compound & symmetry & system & functional & remark & result \\
\hline
clean Mo(110) surface & - & C atom (bonded to O and 2 C, and to Mo of the surface; C-O 1.42 Å, C-C 1.47 to 1.51 Å, C-surface Mo 2.36 Å; one of 2 alike) of intact adsorbed Ru(acac)3, adsorbed at an areal density of 0.65/nm² & r2SCAN+rVV10 & partly dissociated, with a bond stretched by over 18%; at best metastable, as a reacted form is lower & height above the adsorbate-free surface's top heavy atom 2.1 Å \\
A-type lanthana & - & vacancy-assisted diffusion of substitutional sulfur on oxygen sites, path: the lowest for long-range travel within one plane, charge +2 & r2SCAN & not checked against measurements & migration barrier 1.63 eV; migration volume (positive if pressure raises the barrier) 7.7 Å³; slope of the migration barrier with tensile biaxial strain in the (001) plane -8 meV/%; slope of the migration barrier with tensile strain under uniaxial stress along [100] (minimum over orientations) -55 meV/%; slope of the migration barrier with tensile strain under uniaxial stress along [100] (maximum over orientations) 39 meV/% \\
RhF6 adsorbed on Si-terminated MnP-type RhSi(011) (axes b < a < c) precovered with 12.6 H per nm² & - & 1.58 nm² cell & optB88-vdW//rev-vdW-DF2 & the same calculation in rev-vdW-DF2 missed its lab check on clean surfaces; it may split as it lands & adsorption energy (negative if bound) -5.41 eV; change in adsorption energy from the clean surface (positive if weaker) 1.18 eV \\
vacant O site with 2 of the surrounding O atoms replaced by 2 N near the SiO$_2$/InGaZnO$_4$ interface (both amorphous, model 2) & - & 6.6 Å from interface 1 on the amorphous InGaZnO$_4$ side & TASK & one site in one model; the glass itself may hold the carrier; involves a charge at which two N have bonded as N2 or its anion; the defect moves or rebonds away from this site; includes a wider rearrangement of the stack; an unsure charge correction; the same calculation in HSE06 missed its lab check & transition level above valence band of amorphous InGaZnO4 (+6/+2) 1.63 eV \\
SiGeSeTe in SnS-type monolayer form, Si and Te up, Ge and Se down & - & without the polar distortion, lattice held at that of the polar form & PBEsol & not checked against measurements; the gap closes, so it's sensitive to the k-mesh & energy relative to the polar form 32.70 meV per 4-atom cell \\
VN & P-6m2 & Re migration by the vacancy mechanism, on V's site, paired with a vacancy of V & RPBE on r2SCAN geometries & not checked against measurements; activation energies built on it missed their lab check & migration barrier (along [001]) 2.80 eV; upper bound on the migration barrier (in all three dimensions) 4.18 eV; top of the highest hop in which the guest moves (above the lowest guest-vacancy pair) 2.80 eV \\
ordered Mg$_{0.25}$Zn$_{0.75}$Se & P-43m, #215 & ruthenium incorporated on the magnesium sublattice, ordered alloy, under the most favorable growth conditions for the defect, Δμ_Ru = 0 eV and Δμ_Mg = -2.16 eV relative to the elemental phases & r2SCAN with HSE06 band edges & an unsure finite-size correction; not checked against measurements & formation energy with Fermi level at valence band top (charge +3) 0.90 eV \\
sapphire (aluminum oxide) & - & complex of the aluminum vacancy and hafnium incorporated on the aluminum sublattice, q = +1, S = 3/2, approximately C1 symmetry & r2SCAN on HSE06 geometries & the ground state is unsure & net spin on all the Al atoms -0.04 electrons; net spin on all the Hf atoms 0.00 electrons; net spin on all the O atoms 3.04 electrons \\
atomic I adsorbed on Pt(111) & - & - & r2SCAN+rVV10//rev-vdW-DF2 & the same calculation in rev-vdW-DF2 missed its lab check & adsorption energy (negative if bound) -3.25 eV; formation energy (against HI(g) and H2(g)) -2.16 eV \\
aqueous cleavage of the Si-O bond of Si(OSi(OH)3)2F-OSi(OH)3 (a cluster model of SiO2) by OH⁻ & - & 3 added explicit waters, c(etchant) = 1 mol/L, along the associative path & ωB97M-V/SMD//B3LYP-D4 & this method missed its lab check; in ωB97M-V/SMD it lies below a neighboring minimum, so is no barrier from that side & Gibbs energy of the second transition state relative to the separated reactants (H transfer, 25 °C) -0.2 kJ/mol \\
SiO$_2$(101) (α-cristobalite, 4.9 single silanols/nm²) & - & loss peak (mostly the antisymmetric deformation of CH3 bonded to Si) in the infrared difference spectrum (after less before, reacting groups only, field normal to the surface, 20 cm-1 line width) of the step O-SiMe3* + MoO2Cl2 → O-MoO2Cl* + SiMe3Cl (earlier: SiMe3(NMe2) binds at O-H and loses NMe2 as HNMe2), simulation cell of 1.6 nm² & r2SCAN+rVV10 & such values missed their lab check in r2SCAN+rVV10; the product may have lower forms & harmonic wavenumber 1464 cm-1 \\
amorphous HfSiO4 & - & reaction Si-O + CH3OH → Si-OCH3 + H-O of one molecule with one Si-O bond, at one 1.6 Å bond picked for a low transition state, with the attacked Si bonded to 4 O, and the leaving O to 1 Si and 1 Hf at an angle of 151° to the bond & PBE0-D3(BJ) on r2SCAN+rVV10 geometries & a learned potential made the glass; the attacked bond doesn't fully break & calculated gap of the cell at Γ (at the transition state) 6.20 eV; calculated gap of the cell at Γ (in the product) 6.60 eV \\
Si (silicon) & - & complex of sulfur on a lattice site and aluminum on a lattice site, spin state with total moment 0 μB for defect charge +1 and 1 μB for defect charge 0 & HISS & - & mass-weighted displacement ΔQ between the charge states (+1/0) 2.63 amu^½ Å; largest displacement of an atom between the charge states (+1/0) 0.28 Å \\
amorphous In-Ga oxide (In:Ga = 1:2) & - & O atom (bonded to 1 In and 2 Ga; 3.69 Å from the defect) at interstitial H (charge +1; as a hydroxyl; nearest metals Ga at 2.3 Å, Ga at 2.4 Å, In at 2.8 Å, Ga at 3.0 Å and Ga at 3.0 Å) & HSE06 on r2SCAN geometries & such values missed their lab check; a learned potential made the glass & quadrupole coupling C_Q of ¹⁷O 5.54 MHz \\
bare InAs(110) surface & - & reaction GaCl3(g) → GaCl2* + Cl* (dissociative adsorption; GaCl2 goes to the As atom and Cl to the In atom) at two bonded surface atoms (bare In and bare As), surface supercell of 1.57 nm² & HSE06-D3(BJ)//r2SCAN+rVV10 & r2SCAN+rVV10 missed its lab check on barriers & activation barrier (from the adsorbed state) 0.83 eV; transition-state energy (relative to the separated reactants) -1.67 eV; reverse barrier 0.33 eV \\
amorphous In-Ga-Zn oxide (In:Ga:Zn = 5:1:3) & - & In atom (neighbours O at 2.06, 2.13, 2.16 and 2.20 Å; H at 1.85 Å; nearest metal Zn at 3.10 Å; 1.85 Å from the defect) at an O vacancy holding one H (charge -1; as H on metal; the missing O was bonded to 4 In; nearest metals In at 1.8 Å, In at 1.9 Å, In at 2.1 Å, In at 2.8 Å and Ga at 3.7 Å) & r2SCAN & such values missed their lab check, which had only other elements; a learned potential made the glass; it may ionize in a larger cell; metals trap two of the electrons, and in HSE06 such forms are almost never as stable as charge +1 & quadrupole coupling C_Q of ¹¹⁵In 141 MHz; field-gradient asymmetry η 0.54 \\